Simulation summary

Calculations on AlB2N2P (space group I-4m2) with DFT (PBEsol) yield a volume of 9.3 Å³ per atom.